Computed values

Within RPBE ΔSCF on r2SCAN+rVV10 geometries, a surface Co atom (bonded to 7 Si, and to Si of the adsorbate; 0.4 Å below the adsorbate-free surface's top heavy atom) beside intact adsorbed SiH2(NEt2)2 on clean Si-Co-Si trilayer-terminated CoSi2(111) (coverage 0.91 × 10¹⁴ cm⁻²) (remark: its lab check passed, but had no case like this; partly dissociated, with a bond stretched by over 18%; at best metastable, as a reacted form is lower) is found to have a Co 2p3/2 BE shift from the substrate signal of 0.08 eV.
Within PBEsol ΔSCF on r2SCAN+rVV10 geometries, a surface Co atom (bonded to 9 Co, and to F and Cl of the adsorbate; 0.2 Å above the adsorbate-free surface's top heavy atom) beside reacted ClF3 (split into Cl (on Co) and 3 × F (on Co)) on pristine Co(0001) (coverage 1.19 × 10¹⁴ cm⁻²) (remark: its lab check passed, but had no case like this; other products may be lower; about the mean of a spin-split line) is found to have a Co 2p3/2 BE shift from the substrate signal of -0.23 eV.